First-principles data

GGA-PBEsol run on ordered Ba₁.₅Sr₀.₅VO₄ (Amm2) finished: atomic volume = 14.1 Å3/atom
PBEsol+SOC run on KGdS2 (R-3m), (11-20) surface, 4.0 Å film finished: magnetization M = 1.74 μ_B/atom
r²SCAN run on Sc₂SbS (R3̄m), S-site Se (Se_S), 1 in 7 finished: substitution energy E_sub = 0.47 eV
PET-OMat-S+D3(BJ) (machine-learned potential) run on BaCaO2 (Pnma), Y substituting for Ba, 1 in 8 finished: substitution energy E_sub = -0.72 eV
HSE06+D3(BJ) run on AgBrCl (P2₁/m), sheet, 1 layer finished: DOS within ~0.2 eV of EF = 0.871 states/eV per atom
MACE-MPA-0 (machine-learned potential) run on Ti₄MoC₅ (R3̄m), C-site Si (Si_C) (site 1 of 3), 1 in 20 finished: substitution energy E_sub = 3.11 eV
HSE12s run on Cr3Si-type trimolybdenum silicide, Si-site vanadium, 1 in 8 finished: DOS within ~0.4 eV of EF = 0.446 states/eV per atom
EAM (force field) run on Ta5Pt (C2/m), (110) surface, 6.3 Å film finished: surface energy σ = 2.30 J m⁻²